[r2SCAN] LiBe2BS4 (space group Pmn21): maximum longitudinal piezoelectric constant e_33 = 0.07 C/m², maximum longitudinal piezoelectric strain coefficient = 0.5 pC/N, g_33,max = 8.7 mV m/N, maximum shear piezoelectric coefficient = 1.4 pC/N, d_h = 0.5 pC/N, largest squared coupling factor of the longitudinal thickness mode = 0.1 %